Simulation summary

1. GdYO2(OH)2 (space group Pm): r²SCAN hole mass (along a) 1.2 m_e, hole mass (along b) 1.6 m_e, hole mass (normal to the ab plane) 14 m_e
2. Cs3Pb2I2Cl5 (space group I4/mmm): r2SCAN+rVV10 hole mass (in the ab plane) 0.32 m_e
3. NpNF (space group Pmmn): r²SCAN hole mass (along a) 0.88 m_e, hole mass (along b) 0.99 m_e, hole mass (along c) 6.0 m_e
4. Rb2NaZn2F7 (space group I4/mmm): r²SCAN hole mass (in the ab plane) 1.7 m_e